Calculated properties

BaZnAsF (P4/nmm), start: r²SCAN
functional: GW (G0W0 from r2SCAN)
calculated bandgap: 1.31 eV

orthorhombic AlBa3Sb3 (#64)
functional: r2SCAN+rVV10
volume: 38.5 Å^3/atom

rhombohedral Al3CuHf2 (#166)
functional: r2SCAN meta-GGA
spectral width of the hyperbolic region: 0.00 eV
C*: 2
L* value: 76
CIELAB a*: -2
b* value: -1
minimum ħω_p over polarizations: 3.77 eV

Tb4TeS3 (P63/mmc), (10-16) surface
functional: r2SCAN+rVV10
workfunction: 3.09 eV

NaAl5Ti2O12 (Pbam), temperature: 300, mass of: Na, mass: 2.0
functional: Boltzmann equation in r2SCAN, with Na's mass set to 2
coherence fraction κ_C/(κ_P + κ_C) at room temperature from r2SCAN BTE calculations with one element's mass modified: 7.30 %
Γ_4ph/Γ_total of heat-carrying phonons at room temperature (r2SCAN, BTE, mass of one element changed): 4.7 %
κ-weighted median phonon MFP at room temperature with mass substitution on one element (Boltzmann transport, r2SCAN meta-GGA): 21.5 nm
a-axis lattice thermal conductivity κ_lat at room temperature with mass substitution on one element (r2SCAN, phonon BTE): 7.22 W/m-K
κ_L along b at room temperature (r2SCAN, phonon BTE, modified mass for one element): 5.45 W/m-K
c-axis lattice thermal conductivity at room temperature from the Boltzmann transport equation in r2SCAN with the atomic mass of one element altered: 23.54 W/m-K

In4Sb3Se (I4/mmm), (001) surface, another cut
functional: r2SCAN+rVV10
workfunction: 4.35 eV

tetragonal PbTe2 (#140)
functional: r2SCAN meta-GGA
bulk modulus B_0: 40 GPa

tetragonal In5CuSe4S4 (#111)
functional: r2SCAN+rVV10
enthalpy of formation: -0.66 eV atom⁻¹

Li2CdSn (Fm-3m)
functional: r2SCAN meta-GGA
crystallographic density D_x: 5.46 g/cc
energy relative to competing phases: 40 meV/atom
DOS at the Fermi level: 0.30 per eV per atom

orthorhombic BiNb5 (#65), (130)-oriented surface
functional: r2SCAN meta-GGA
surface energy: 1.79 J/m^2

rhombohedral InHgAsSe (#160)
functional: Boltzmann equation in r2SCAN+rVV10
relative coherence contribution to the lattice thermal conductivity at room temperature (dispersion-corrected r2SCAN): 4.07 %
mean phonon Γ/ω (r2SCAN+vdW, 300 K): 4.4 %

monoclinic SnNa4O3 (#9)
functional: HSEsol
volume: 16.2 Å^3/atom